First-principles data

| Crystal | Space group | Functional | Remark | Bulk over shear modulus | Longitudinal sound speed [km/s] | Transverse sound speed [km/s] | Mean sound speed [km/s] | Debye temperature [K] | Minimum lattice thermal conductivity [W/(m K)] | measured |
|---|---|---|---|---|---|---|---|---|---|---|
| rock-salt BaO | #225 | r2SCAN | - | 2.04 | 4.58 | 2.50 | 2.79 | 299 | 0.69 | longitudinal speed of sound = 4.489 km/s (rock salt, 280 K, adiabatic, Hill average of single-crystal constants, ultrasonic pulse), transverse speed of sound = 2.43 km/s (rock salt, polycrystal), Debye temperature = 370 K (rock salt, calorimetric, from very high temperature heat capacity) |
| TiIn2MnO6 | #146 | r²SCAN+U | - | 2.63 | 6.47 | 3.25 | 3.65 | 477 | 1.4 | - |
| Sr2Zn3In6 | P-62m | r2SCAN | metallic, and in good metals electrons carry most of the heat | 1.81 | 3.62 | 2.04 | 2.27 | 231 | 0.50 | - |
| Al2Ba3As4 | #15 | r²SCAN+rVV10 | - | 2.39 | 3.83 | 1.98 | 2.22 | 213 | 0.45 | - |
| CdSnAsP | I212121 | r²SCAN+rVV10 | - | 2.22 | 4.35 | 2.31 | 2.58 | 257 | 0.56 | - |
| PtPd6Ta | #139 | r2SCAN | metallic, and in good metals electrons carry most of the heat | 2.51 | 4.77 | 2.43 | 2.73 | 328 | 0.87 | - |
| ZnNiZr | #189 | r2SCAN | metallic, and in good metals electrons carry most of the heat | 3.02 | 5.18 | 2.48 | 2.79 | 334 | 0.91 | - |
| Sn2GaPd9 | #123 | r2SCAN | metallic, and in good metals electrons carry most of the heat | 3.51 | 4.56 | 2.07 | 2.34 | 279 | 0.78 | - |
| Ti5Te4 | #87 | r2SCAN | - | 1.44 | 3.61 | 2.17 | 2.40 | 251 | 0.54 | - |
| PtFeSr4O8 | #65 | r²SCAN+U | - | 1.85 | 5.67 | 3.17 | 3.53 | 439 | 1.2 | - |
| BaTi2O5 | Pnma | r2SCAN | - | 1.95 | 6.21 | 3.43 | 3.82 | 475 | 1.3 | - |
| CuPtRhSc | #47 | r2SCAN | metallic, and in good metals electrons carry most of the heat | 2.33 | 4.97 | 2.60 | 2.91 | 353 | 0.94 | - |
| BiY2 | #129 | r²SCAN+rVV10 | metallic, and in good metals electrons carry most of the heat | 1.68 | 3.86 | 2.22 | 2.47 | 238 | 0.49 | - |
| Y4CSe3 | #139 | r2SCAN | metallic, and in good metals electrons carry most of the heat | 1.53 | 5.34 | 3.16 | 3.50 | 369 | 0.82 | - |
| Al4Pd2Y5 | #55 | r2SCAN | metallic, and in good metals electrons carry most of the heat | 1.86 | 5.03 | 2.81 | 3.13 | 330 | 0.74 | - |
| Pd3Yb2Ge5 | #72 | r2SCAN | metallic, and in good metals electrons carry most of the heat | 3.07 | 4.00 | 1.91 | 2.14 | 241 | 0.62 | - |